r2SCAN meta-GGA run on InAlAs2 (space group P3m1), (11-20) surface, 4.1 Å film finished: surface energy per unit area = 0.52 J/m^2
r2SCAN meta-GGA run on NiBr₂, tellurium dopant on a bromine site (Te(Br)) in a sheet, 1 in 24 (remark: doubtful) finished: E_vac − EF = 5.83 eV
PBE0@PBE run on Ga₃P₂As (space group Cm), (010) slab, 11.7 Å film finished: calculated Eg (direct) = 2.969 eV
DFT (PBEsol) run on MoGeSi (space group I4mm), tungsten dopant on a molybdenum site (W(Mo)), 1 in 9 finished: DOS near EF (about ±0.4 eV) = 0.181 states/eV per atom
DFT (PBE) run on diamond cubic Sn finished: a = 6.655 Å, crystallographic density Dx = 5.350 g/cm³, mean NN distance = 2.882 Å, average distance from Sn to its 4 nearest neighbors = 2.882 Å; vs lab value: a = 6.489 Å (α (gray tin, diamond cubic), 298 K), density 5.75 g/cm³ (grey, diamond, 298 K)
HSE03 run on In2NP (space group P3m1), (11-20) surface, 9.7 Å film finished: EA = 4.71 eV
DFT (PBEsol) run on Co₄FeMn₃B₄ (space group Amm2) finished: volume = 8.5 Å³ per atom
optB86b-vdW run on rock salt CdO, (001) slab, 14.1 Å film finished: DOS near EF (about ±0.2 eV) = 0.203 states/eV per atom
r2SCAN meta-GGA run on Al₂GaP₂N (space group Imm2) finished: calculated Eg = 1.21 eV
PBEsol+D3 run on BiSbSeTe₂ (space group R3m), sheet, 2 layers finished: energy of cleavage = 0.55 J/m^2
DFT (PBE) run on Sn3GeO8 (space group P2/m), neutral O vacancy (site 1 of 4), 24-atom cell, from the pure elements finished: formation energy E_f = 3.49 eV
DFT (PBE) run on chalcopyrite GaAgS₂ (space group I4̄2d), (110) slab, 6.1 Å film finished: surface energy per unit area = 0.35 J/m^2